Computed values

tin(II) sulfate (SnSO₄) [No. 62], negative charge carriers (e⁻) | r²SCAN with spin–orbit coupling | thermopower S with 1e+18 carriers/cm³ at 900 K: -710 μV/K | thermopower S with 1e+19 carriers/cm³ at 900 K: -512 μV/K | thermopower S with 1e+20 carriers/cm³ at 900 K: -316 μV/K | thermopower S with 1e+21 carriers/cm³ at 900 K: -139 μV/K
YNbO4 [P2/c], holes | HSE06 with spin–orbit coupling | thermopower S with 1e+18 carriers/cm³ at 900 K: 793 μV/K | thermopower S with 1e+19 carriers/cm³ at 900 K: 595 μV/K | thermopower S with 1e+20 carriers/cm³ at 900 K: 399 μV/K | thermopower S with 1e+21 carriers/cm³ at 900 K: 222 μV/K
pharmacolite (CaHAsO₄·2H₂O), positive charge carriers (holes) | r²SCAN with spin–orbit coupling (remark: The holes are so heavy that they may hop rather than move in bands, which the calculation assumes) | thermopower S with 1e+18 carriers/cm³ at 900 K: 842 μV/K | thermopower S with 1e+19 carriers/cm³ at 900 K: 644 μV/K | thermopower S with 1e+20 carriers/cm³ at 900 K: 446 μV/K | thermopower S with 1e+21 carriers/cm³ at 900 K: 246 μV/K
Bi₃InO₆ [No. 148], negative charge carriers (e⁻) | r²SCAN with spin–orbit coupling | thermopower S with 1e+18 carriers/cm³ at 900 K: -756 μV/K | thermopower S with 1e+19 carriers/cm³ at 900 K: -558 μV/K | thermopower S with 1e+20 carriers/cm³ at 900 K: -361 μV/K | thermopower S with 1e+21 carriers/cm³ at 900 K: -174 μV/K
CaF₈O₂V₂ [No. 12], negative charge carriers (e⁻) | r²SCAN with spin–orbit coupling (remark: The electrons are so heavy that they may hop rather than move in bands, which the calculation assumes) | thermopower S with 1e+18 carriers/cm³ at 900 K: -856 μV/K | thermopower S with 1e+19 carriers/cm³ at 900 K: -658 μV/K | thermopower S with 1e+20 carriers/cm³ at 900 K: -459 μV/K | thermopower S with 1e+21 carriers/cm³ at 900 K: -258 μV/K
caesium tetrafluoroberyllate (Cs₂BeF₄) [No. 62], positive charge carriers (holes) | r²SCAN with spin–orbit coupling (remark: The holes are so heavy that they may hop rather than move in bands, which the calculation assumes) | thermopower S with 1e+18 carriers/cm³ at 900 K: 879 μV/K | thermopower S with 1e+19 carriers/cm³ at 900 K: 681 μV/K | thermopower S with 1e+20 carriers/cm³ at 900 K: 482 μV/K | thermopower S with 1e+21 carriers/cm³ at 900 K: 284 μV/K
ordered BaGe₂.₅Si₁.₅O₉ [No. 174], positive charge carriers (holes) | HSE06 with spin–orbit coupling | thermopower S with 1e+18 carriers/cm³ at 900 K: 786 μV/K | thermopower S with 1e+19 carriers/cm³ at 900 K: 588 μV/K | thermopower S with 1e+20 carriers/cm³ at 900 K: 390 μV/K | thermopower S with 1e+21 carriers/cm³ at 900 K: 191 μV/K
Ti2Pt2InSb [I-42d], holes | r²SCAN with spin–orbit coupling (remark: The undoped crystal's own electrons and holes change the coefficient by 10 μV/K or more up to 10¹⁸ per cm³ at 600 K and up to 10¹⁹ at 900 K, and the second set's often at heavier doping and lower temperature too. Those values hang on the gap, and on giving electrons and holes the same relaxation time) | thermopower S with 1e+18 carriers/cm³ at 900 K: 135 μV/K | thermopower S with 1e+19 carriers/cm³ at 900 K: 424 μV/K | thermopower S with 1e+20 carriers/cm³ at 900 K: 355 μV/K | thermopower S with 1e+21 carriers/cm³ at 900 K: 165 μV/K
β-lithium aluminide [No. 227], positive charge carriers (holes) | r²SCAN with spin–orbit coupling (remark: The undoped crystal's own electrons and holes change the coefficient by 10 μV/K or more up to 10²⁰ per cm³ at 300 K, up to 10²¹ at 600 K and up to 10²¹ at 900 K, and the second set's often at heavier doping and lower temperature too. Those values, of which some even have their sign reversed, hang on the overlap, and on giving electrons and holes the same relaxation time. r2SCAN can close a real gap. HSE06 gives these bands no gap) | thermopower S with 1e+18 carriers/cm³ at 900 K: -27 μV/K | thermopower S with 1e+19 carriers/cm³ at 900 K: -27 μV/K | thermopower S with 1e+20 carriers/cm³ at 900 K: -23 μV/K | thermopower S with 1e+21 carriers/cm³ at 900 K: 20 μV/K
Ag2PdP2O7 [C2/c], holes | HSE06 with spin–orbit coupling | thermopower S with 1e+18 carriers/cm³ at 900 K: 770 μV/K | thermopower S with 1e+19 carriers/cm³ at 900 K: 572 μV/K | thermopower S with 1e+20 carriers/cm³ at 900 K: 374 μV/K | thermopower S with 1e+21 carriers/cm³ at 900 K: 180 μV/K
Sr2ZnAs2 [Cmc21], holes | HSE06 with spin–orbit coupling | thermopower S with 1e+18 carriers/cm³ at 900 K: 600 μV/K | thermopower S with 1e+19 carriers/cm³ at 900 K: 406 μV/K | thermopower S with 1e+20 carriers/cm³ at 900 K: 225 μV/K | thermopower S with 1e+21 carriers/cm³ at 900 K: 92 μV/K
Bi₂O₄Zn [No. 12], negative charge carriers (e⁻) | r²SCAN with spin–orbit coupling | thermopower S with 1e+18 carriers/cm³ at 900 K: -614 μV/K | thermopower S with 1e+19 carriers/cm³ at 900 K: -417 μV/K | thermopower S with 1e+20 carriers/cm³ at 900 K: -227 μV/K | thermopower S with 1e+21 carriers/cm³ at 900 K: -86 μV/K
Br₆Cs₂Po [No. 225], negative charge carriers (e⁻) | HSE06 with spin–orbit coupling | thermopower S with 1e+18 carriers/cm³ at 900 K: -712 μV/K | thermopower S with 1e+19 carriers/cm³ at 900 K: -513 μV/K | thermopower S with 1e+20 carriers/cm³ at 900 K: -315 μV/K | thermopower S with 1e+21 carriers/cm³ at 900 K: -113 μV/K
GePdS₂Se [No. 12], positive charge carriers (holes) | HSE06 with spin–orbit coupling | thermopower S with 1e+18 carriers/cm³ at 900 K: 674 μV/K | thermopower S with 1e+19 carriers/cm³ at 900 K: 476 μV/K | thermopower S with 1e+20 carriers/cm³ at 900 K: 284 μV/K | thermopower S with 1e+21 carriers/cm³ at 900 K: 136 μV/K
Ag₂CdSSiTe₃ [No. 8], positive charge carriers (holes) | r²SCAN with spin–orbit coupling (remark: The undoped crystal's own electrons and holes change the coefficient by 10 μV/K or more up to 10¹⁹ per cm³ at 900 K, and the second set's often at heavier doping and lower temperature too. Those values hang on the gap, and on giving electrons and holes the same relaxation time. r2SCAN usually makes a gap too narrow. HSE06 gives these bands a gap of 1.13 eV) | thermopower S with 1e+18 carriers/cm³ at 900 K: 202 μV/K | thermopower S with 1e+19 carriers/cm³ at 900 K: 468 μV/K | thermopower S with 1e+20 carriers/cm³ at 900 K: 286 μV/K | thermopower S with 1e+21 carriers/cm³ at 900 K: 122 μV/K
AgF₆MgRh [No. 163], negative charge carriers (e⁻) | HSE06 with spin–orbit coupling (remark: The electrons are so heavy that they may hop rather than move in bands, which the calculation assumes) | thermopower S with 1e+18 carriers/cm³ at 900 K: -857 μV/K | thermopower S with 1e+19 carriers/cm³ at 900 K: -658 μV/K | thermopower S with 1e+20 carriers/cm³ at 900 K: -460 μV/K | thermopower S with 1e+21 carriers/cm³ at 900 K: -260 μV/K
defect chalcopyrite cadmium indium telluride, positive charge carriers (holes) | HSE06 with spin–orbit coupling | thermopower S with 1e+18 carriers/cm³ at 900 K: 624 μV/K | thermopower S with 1e+19 carriers/cm³ at 900 K: 427 μV/K | thermopower S with 1e+20 carriers/cm³ at 900 K: 242 μV/K | thermopower S with 1e+21 carriers/cm³ at 900 K: 93 μV/K
AgAsCu₂S₄ [No. 121], negative charge carriers (e⁻) | HSE06 with spin–orbit coupling | thermopower S with 1e+18 carriers/cm³ at 900 K: -630 μV/K | thermopower S with 1e+19 carriers/cm³ at 900 K: -438 μV/K | thermopower S with 1e+20 carriers/cm³ at 900 K: -256 μV/K | thermopower S with 1e+21 carriers/cm³ at 900 K: -111 μV/K
C₄H₁₄Li₂O₁₂P₄ [No. 15], positive charge carriers (holes) | r²SCAN with spin–orbit coupling | thermopower S with 1e+18 carriers/cm³ at 900 K: 814 μV/K | thermopower S with 1e+19 carriers/cm³ at 900 K: 616 μV/K | thermopower S with 1e+20 carriers/cm³ at 900 K: 417 μV/K | thermopower S with 1e+21 carriers/cm³ at 900 K: 220 μV/K
P₁₀Si₇Sr [No. 1], negative charge carriers (e⁻) | r²SCAN with spin–orbit coupling (remark: The undoped crystal's own electrons and holes change the coefficient by 10 μV/K or more up to 10¹⁸ per cm³ at 900 K, and the second set's often at heavier doping and lower temperature too. Those values hang on the gap, and on giving electrons and holes the same relaxation time. r2SCAN usually makes a gap too narrow. HSE06 gives these bands a gap of 1.36 eV) | thermopower S with 1e+18 carriers/cm³ at 900 K: -591 μV/K | thermopower S with 1e+19 carriers/cm³ at 900 K: -437 μV/K | thermopower S with 1e+20 carriers/cm³ at 900 K: -252 μV/K | thermopower S with 1e+21 carriers/cm³ at 900 K: -102 μV/K
Cd₃STe₂ [No. 156], negative charge carriers (e⁻) | HSE06 with spin–orbit coupling | thermopower S with 1e+18 carriers/cm³ at 900 K: -364 μV/K | thermopower S with 1e+19 carriers/cm³ at 900 K: -201 μV/K | thermopower S with 1e+20 carriers/cm³ at 900 K: -74 μV/K
tricesium bismuthide (Cs₃Bi) [No. 225], negative charge carriers (e⁻) | r²SCAN with spin–orbit coupling (remark: The undoped crystal's own electrons and holes change the coefficient by 10 μV/K or more up to 10¹⁸ per cm³ at 900 K, and the second set's often at heavier doping and lower temperature too. Those values hang on the gap, and on giving electrons and holes the same relaxation time. r2SCAN usually makes a gap too narrow. HSE06 gives these bands a gap of 0.54 eV) | thermopower S with 1e+18 carriers/cm³ at 900 K: -291 μV/K | thermopower S with 1e+19 carriers/cm³ at 900 K: -253 μV/K | thermopower S with 1e+20 carriers/cm³ at 900 K: -158 μV/K
Cu₂GeHgS₂Te₂ [No. 42], negative charge carriers (e⁻) | r²SCAN with spin–orbit coupling (remark: The undoped crystal's own electrons and holes change the coefficient by 10 μV/K or more up to 10¹⁹ per cm³ at 300 K, up to 10¹⁹ at 600 K and up to 10²⁰ at 900 K, and the second set's often at heavier doping and lower temperature too. Those values hang on the overlap, and on giving electrons and holes the same relaxation time. r2SCAN can close a real gap. HSE06 gives these bands a gap of 0.40 eV) | thermopower S with 1e+18 carriers/cm³ at 900 K: -29 μV/K | thermopower S with 1e+19 carriers/cm³ at 900 K: -37 μV/K | thermopower S with 1e+20 carriers/cm³ at 900 K: -86 μV/K
H₄PtRb₂ [No. 136], positive charge carriers (holes) | HSE06 with spin–orbit coupling (remark: The holes are so heavy that they may hop rather than move in bands, which the calculation assumes) | thermopower S with 1e+18 carriers/cm³ at 900 K: 845 μV/K | thermopower S with 1e+19 carriers/cm³ at 900 K: 646 μV/K | thermopower S with 1e+20 carriers/cm³ at 900 K: 448 μV/K | thermopower S with 1e+21 carriers/cm³ at 900 K: 245 μV/K
bismuth diselenide (BiSe₂) [No. 12], negative charge carriers (e⁻) | r²SCAN with spin–orbit coupling (remark: The undoped crystal's own electrons and holes change the coefficient by 10 μV/K or more up to 10¹⁹ per cm³ at 600 K and up to 10¹⁹ at 900 K, and the second set's often at heavier doping and lower temperature too. Those values hang on the gap, and on giving electrons and holes the same relaxation time. r2SCAN usually makes a gap too narrow. HSE06 gives these bands a gap of 0.45 eV) | thermopower S with 1e+18 carriers/cm³ at 900 K: -51 μV/K | thermopower S with 1e+19 carriers/cm³ at 900 K: -128 μV/K | thermopower S with 1e+20 carriers/cm³ at 900 K: -155 μV/K
CdSnTe₄Tl₂ [No. 121], negative charge carriers (e⁻) | r²SCAN with spin–orbit coupling (remark: The undoped crystal's own electrons and holes change the coefficient by 10 μV/K or more up to 10¹⁸ per cm³ at 600 K and up to 10¹⁹ at 900 K, and the second set's often at heavier doping and lower temperature too. Those values hang on the gap, and on giving electrons and holes the same relaxation time. r2SCAN usually makes a gap too narrow. HSE06 gives these bands a gap of 0.68 eV) | thermopower S with 1e+18 carriers/cm³ at 900 K: -187 μV/K | thermopower S with 1e+19 carriers/cm³ at 900 K: -358 μV/K | thermopower S with 1e+20 carriers/cm³ at 900 K: -239 μV/K | thermopower S with 1e+21 carriers/cm³ at 900 K: -89 μV/K
CsS₂Sm [No. 194], positive charge carriers (holes) | r²SCAN with spin–orbit coupling | thermopower S with 1e+18 carriers/cm³ at 900 K: 766 μV/K | thermopower S with 1e+19 carriers/cm³ at 900 K: 568 μV/K | thermopower S with 1e+20 carriers/cm³ at 900 K: 372 μV/K | thermopower S with 1e+21 carriers/cm³ at 900 K: 196 μV/K
BaGe₇P₁₂ [No. 148], positive charge carriers (holes) | HSE06 with spin–orbit coupling | thermopower S with 1e+18 carriers/cm³ at 900 K: 696 μV/K | thermopower S with 1e+19 carriers/cm³ at 900 K: 498 μV/K | thermopower S with 1e+20 carriers/cm³ at 900 K: 304 μV/K | thermopower S with 1e+21 carriers/cm³ at 900 K: 128 μV/K
Cs₂I₆LiSc [No. 164], positive charge carriers (holes) | r²SCAN with spin–orbit coupling | thermopower S with 1e+18 carriers/cm³ at 900 K: 765 μV/K | thermopower S with 1e+19 carriers/cm³ at 900 K: 566 μV/K | thermopower S with 1e+20 carriers/cm³ at 900 K: 370 μV/K | thermopower S with 1e+21 carriers/cm³ at 900 K: 182 μV/K
defect chalcopyrite cadmium gallium telluride, negative charge carriers (e⁻) | HSE06 with spin–orbit coupling | thermopower S with 1e+18 carriers/cm³ at 900 K: -644 μV/K | thermopower S with 1e+19 carriers/cm³ at 900 K: -447 μV/K | thermopower S with 1e+20 carriers/cm³ at 900 K: -260 μV/K | thermopower S with 1e+21 carriers/cm³ at 900 K: -116 μV/K
lanthanum yttriate (LaYO₃) [No. 74], negative charge carriers (e⁻) | HSE06 with spin–orbit coupling | thermopower S with 1e+18 carriers/cm³ at 900 K: -621 μV/K | thermopower S with 1e+19 carriers/cm³ at 900 K: -423 μV/K | thermopower S with 1e+20 carriers/cm³ at 900 K: -234 μV/K | thermopower S with 1e+21 carriers/cm³ at 900 K: -103 μV/K
In2P2O7 [P21/c], electrons | r²SCAN with spin–orbit coupling | thermopower S with 1e+18 carriers/cm³ at 900 K: -698 μV/K | thermopower S with 1e+19 carriers/cm³ at 900 K: -500 μV/K | thermopower S with 1e+20 carriers/cm³ at 900 K: -303 μV/K | thermopower S with 1e+21 carriers/cm³ at 900 K: -116 μV/K